Computed values

Formula  Space group  System  Functional  Remark  Electron affinity [eV]
Cs2AgAuCl6  I4/mmm  (100) surface, 14.4 Å film  HISS+SOC  -  4.82
Fr₂SnI₄  -  (100)-oriented slab, around 12 Å in thickness, indices relative to the ordered structure's axes, outermost I exchanged for Cl  PBEsol  -  3.08
Pb₃CdSSe₃  -  two-dimensional crystal  r2SCAN  doubtful  3.30
MgCd2SSe2  Imm2  (100) surface, 12.6 Å film  HSE06  -  3.88
TlSe-type KInS₂(101)  #140  12.6 Å thick film  r2SCAN+SOC  -  2.22
Ag₄SiO₄(001)  #86  9.3 Å thick film  HSE06  -  5.37
2H-CuAlO2  P63/mmc  (10-10) surface, 7.4 Å film  r2SCAN  -  3.10
Sb2SeTe2  P-1  sheet, 1 layer  PBEsol+D3(BJ)  -  4.53
Mg₃ZnO₄(100)  #44  5.2 Å thick film  HSE06  -  2.27
WTiO4  Pmc21  (110) surface, 7.2 Å film  r2SCAN  -  4.35
CsLaTe2  R-3m  (11-20) surface, 11.7 Å film  r2SCAN  -  2.50
Sr₄CaO₅(001)  #87  7.6 Å thick film  SCAN+rVV10  -  1.03